Calculated properties

Within PBE+D3(BJ), trigonal tantalum(IV) sulfide [P$\bar{3}$m1, No. 164] (on the lattice of HfS2) is found to have a density of states within about 0.2 eV of the Fermi level of 0.760 states/eV per atom, a mean Fermi velocity of 3.905 10⁵ m/s, a shear modulus (Hill average) of 24.34 GPa, a Young's modulus (Hill average) of 52.95 GPa, an elastic constant C11 of 94.66 GPa and an elastic constant C12 of 10.78 GPa.

monoclinic FeBi$_{2}$SnO$_{6}$ [Cm, No. 8] was studied in GGA-PBE (remark: not the ground state), where its density equals 7.599 g/cm³, its mean distance to the nearest neighbour equals 2.037 Å, its lattice constant a equals 6.084 Å, its lattice constant b equals 5.918 Å, its lattice constant c equals 8.360 Å and its β of the conventional cell equals 91.67 °.

Al6N5P [Cm] (on the lattice of Ga6N5P) was studied in rev-vdW-DF2, where its calculated band gap equals 0.4 eV.

orthorhombic ZrTiCr$_{2}$Fe$_{2}$ [Amm2, No. 38] was studied in PET-OMat-S (machine-learned potential), where its bulk modulus equals 146 GPa.

MgTiCo6C2 [P4/mmm] was studied in GGA-PBEsol, where its bulk modulus equals 240 GPa.

monoclinic In$_{3}$GaSe$_{4}$ [Cm, No. 8] (+3.6% uniaxial strain along [010]) was studied in PBE+D3(BJ), where its volume equals 28 Å³/atom.

Within MACE-MPA-0 (machine-learned potential), rhombohedral Zn$_{2}$HfSiO$_{6}$ [R3, No. 146] is found to have an energy of formation of -2.5 eV/atom.

orthorhombic In$_{2}$AlPAs$_{2}$ [Imm2, No. 44] (+3% shear strain between [010] and [001]) was studied in TASK, where its mean electron mass equals 0.12 m_e.

Within r²SCAN, a sheet of WSe2 is found to have a calculated smallest direct gap of 1.648 eV.

Within PBE+D3(BJ), CsLuC2O6 [C2/c] (at 10 GPa) is found to have a volume of 12 Å³/atom.

orthorhombic MnFe$_{7}$ [Cmmm, No. 65] was studied in r²SCAN, where its density of states within about 0.2 eV of the Fermi level equals 0.667 states/eV per atom, its spin polarisation near the Fermi level equals -16.28 % and its largest spin moment on one atom equals 2.562 μB.

Within GGA-PBEsol, monoclinic lead(II) sulfite [P2$_{1}$/m, No. 11] (-2% uniaxial strain along [001]) is found to have an energy relative to the unstrained cell of 1.265 meV/atom and a uniaxial stress, positive in tension of -1.302 GPa.